First-principles data

At the B2GP-PLYP-D3(BJ)//ωB97X-D3(BJ) level, the gas-phase dissociative ionization e⁻ + NHiPr → NiPr + H⁺ + 2 e⁻ (parent molecule: isopropylaminyl radical) (remark: not checked against measurements) shows a thermochemical threshold energy at 0 K of 17.14 eV.
According to ωB97M-V//ωB97X-D3(BJ), the gas-phase EI fragmentation GeClI₃ + e⁻ → [GeI₃]⁺ + Cl + 2e⁻ (remark: not checked against measurements) has a thermochemical threshold energy at 0 K of 11.16 eV.
At the B2GP-PLYP-D3(BJ)//ωB97X-D3(BJ) level, the gas-phase ion-pair formation e⁻ + RhCp(CO)(PMe3) → Rh(CO)(PMe3)⁺ + Cp⁻ + e⁻ (remark: not checked against measurements) shows a thermochemical threshold energy at 0 K of 8.37 eV.
At the PBE0-D3(BJ)//ωB97X-D3(BJ) level, the gas-phase dissociative electron attachment e⁻ + Ru(MeCp)(dmpd) → Ru(dmpd) + MeCp⁻ (dmpd: 2,4-dimethylpentadienyl) (remark: not checked against measurements) shows a thermochemical threshold energy at 0 K of 3.67 eV.
At the PBE0-D3(BJ)//ωB97X-D3(BJ) level, the gas-phase reaction e + LiCl → Li⁺ + Cl + 2e (remark: not checked against measurements) shows a thermochemical threshold energy at 0 K of 10.19 eV.
At the CCSD(T)//ωB97X-D3(BJ) level, the polar dissociation of an isolated NbOF₂ molecule to NbOF⁺ and F⁻ by electron impact (remark: not checked against measurements; some of this molecule's thresholds have a large triples correction) shows a thermochemical threshold energy at 0 K of 11.06 eV.
At the CCSD(T)//ωB97X-D3(BJ) level, dissociative electron capture by gaseous GaOI to give GaO⁻ and atomic iodine (remark: not checked against measurements) shows a thermochemical threshold energy at 0 K of -0.06 eV.
At the ωB97M-V//ωB97X-D3(BJ) level, dissociative electron capture by gaseous SeO₂Br₂ to give SeO₂Br + Br⁻ (remark: not checked against measurements) shows a thermochemical threshold energy at 0 K of -1.86 eV.
According to B2GP-PLYP-D3(BJ)//ωB97X-D3(BJ), the gas-phase dissociative electron attachment e⁻ + Hf(NMe2)2(OEt) → Hf(NMe2)(OEt) + NMe2⁻ (remark: not checked against measurements) has a thermochemical threshold energy at 0 K of 3.29 eV.
At the PBE0-D3(BJ)//ωB97X-D3(BJ) level, dissociative electron capture by gaseous AlH₂(NiPr₂) to give AlH(NiPr₂) + H⁻ (remark: not checked against measurements) shows a thermochemical threshold energy at 0 K of 2.83 eV.
At the B2GP-PLYP-D3(BJ)//ωB97X-D3(BJ) level, the gas-phase dissociative electron attachment e⁻ + SnMe3(OPh) → SnMe2(OPh)⁻ + CH3 (remark: not checked against measurements) shows a thermochemical threshold energy at 0 K of 0.50 eV.
At the B2GP-PLYP-D3(BJ)//ωB97X-D3(BJ) level, the gas-phase ion-pair formation e⁻ + Ti(CH2SiMe3)Cl3 → TiCl3⁻ + CH2SiMe3⁺ (rearranged) + e⁻ (remark: not checked against measurements) shows a thermochemical threshold energy at 0 K of 7.04 eV.
According to r2SCAN-D4//ωB97X-D3(BJ), the gas-phase dissociative electron attachment e⁻ + GaCl(OEt) → GaCl + OEt⁻ (remark: not checked against measurements) has a thermochemical threshold energy at 0 K of 0.00 eV.
According to CCSD(T)//ωB97X-D3(BJ), electron-impact ion-pair formation from gas-phase Co(CO) giving CO⁺ + Co⁻ (remark: not checked against measurements) has a thermochemical threshold energy at 0 K of 14.26 eV.
According to CCSD(T)//ωB97X-D3(BJ), the gas-phase dissociative electron attachment e⁻ + IrMeCl2 → IrMeCl + Cl⁻ (remark: not checked against measurements; a ground state's spin is unsure) has a thermochemical threshold energy at 0 K of 0.11 eV.
According to PBE0-D3(BJ)//ωB97X-D3(BJ), the gas-phase electron-impact dissociative ionization Ta(SiCl₃)Cl₄ + e⁻ → Cl⁺ + Ta(SiCl₃)Cl₃ + 2e⁻ (remark: not checked against measurements) has a thermochemical threshold energy at 0 K of 16.74 eV.
According to ωB97M-V//ωB97X-D3(BJ), the gas-phase dissociative electron attachment e⁻ + VI3 → VI2⁻ + I (remark: not checked against measurements; unsure, as CCSD(T) disagrees) has a thermochemical threshold energy at 0 K of -0.29 eV.
According to B2GP-PLYP-D3(BJ)//ωB97X-D3(BJ), the polar dissociation of an isolated AlCl₂(PH₃) molecule to AlCl(PH₃)⁺ and Cl⁻ by electron impact (remark: not checked against measurements) has a thermochemical threshold energy at 0 K of 7.38 eV.
At the CCSD(T)//ωB97X-D3(BJ) level, the gas-phase dissociative ionization e⁻ + LaCl3(NH3) → LaCl2(NH3)⁺ + Cl + 2 e⁻ (remark: not checked against measurements) shows a thermochemical threshold energy at 0 K of 10.73 eV.
According to ωB97M-V//ωB97X-D3(BJ), the gas-phase dissociative ionization e⁻ + SiMe3(acac) → SiMe3⁺ + acac + 2 e⁻ (acac: acetylacetonato) (remark: not checked against measurements) has a thermochemical threshold energy at 0 K of 10.33 eV.
According to ωB97M-V//ωB97X-D3(BJ), the gas-phase dissociative ionization e⁻ + ZrCp(OH)2 → ZrCp(OH) + OH⁺ + 2 e⁻ (remark: not checked against measurements) has a thermochemical threshold energy at 0 K of 18.48 eV.
At the r2SCAN-D4//ωB97X-D3(BJ) level, the gas-phase dissociative electron attachment e⁻ + InEt3 → InEt2 + C2H5⁻ (remark: not checked against measurements) shows a thermochemical threshold energy at 0 K of 2.56 eV.
According to B2GP-PLYP-D3(BJ)//ωB97X-D3(BJ), the gas-phase dissociative ionization e⁻ + ZnCl(OtBu) → Zn(OtBu) + Cl⁺ + 2 e⁻ (remark: not checked against measurements) has a thermochemical threshold energy at 0 K of 17.32 eV.
At the ωB97M-V//ωB97X-D3(BJ) level, the gas-phase DEA channel MoF₅(SH) + e⁻ → MoF₅ + SH⁻ (remark: not checked against measurements; far from the other functionals) shows a thermochemical threshold energy at 0 K of -1.24 eV.
At the PBE0-D3(BJ)//ωB97X-D3(BJ) level, dissociative electron capture by gaseous V(O)H₃ to give V(O)H₂⁻ and atomic hydrogen (remark: not checked against measurements) shows a thermochemical threshold energy at 0 K of -0.05 eV.
According to CCSD(T)//ωB97X-D3(BJ), the gas-phase DEA channel Nb(OH)₄ + e⁻ → Nb(OH)₃ + OH⁻ (remark: not checked against measurements; a ground state's spin is unsure) has a thermochemical threshold energy at 0 K of 2.62 eV.
At the PBE0-D3(BJ)//ωB97X-D3(BJ) level, the gas-phase ion-pair formation e⁻ + Mo(PhEt)(CO)3 → Mo(CO)3⁻ + PhEt⁺ + e⁻ (PhEt: ethylbenzene) (remark: not checked against measurements) shows a thermochemical threshold energy at 0 K of 9.92 eV.
According to B2GP-PLYP-D3(BJ)//ωB97X-D3(BJ), the reaction SiCl(SH)(g) + e⁻ → SiCl⁺(g) + SH⁻(g) + e⁻ (remark: not checked against measurements) has a thermochemical threshold energy at 0 K of 8.69 eV.
According to ωB97M-V//ωB97X-D3(BJ), dissociative electron capture by gaseous CCl₂BrI to give CClBrI⁻ and atomic chlorine (remark: not checked against measurements) has a thermochemical threshold energy at 0 K of 0.67 eV.
According to r2SCAN-D4//ωB97X-D3(BJ), the gas-phase ion-pair formation e⁻ + C6H5Br → C6H4Br⁺ (SMILES Brc1[c]cccc1) + H⁻ + e⁻ (parent molecule: bromobenzene) (remark: not checked against measurements) has a thermochemical threshold energy at 0 K of 12.53 eV.
At the B2GP-PLYP-D3(BJ)//ωB97X-D3(BJ) level, the gas-phase dissociative ionization e⁻ + ZnMe(NC4H8) → ZnMe + NC4H8⁺ (rearranged) + 2 e⁻ (ligand: pyrrolidino) (remark: not checked against measurements) shows a thermochemical threshold energy at 0 K of 8.14 eV.
According to ωB97M-V//ωB97X-D3(BJ), the gas-phase electron-impact dissociative ionization e + Ti(OH)₄ → Ti(OH)₃⁺ + OH + 2e (remark: not checked against measurements) has a thermochemical threshold energy at 0 K of 11.81 eV.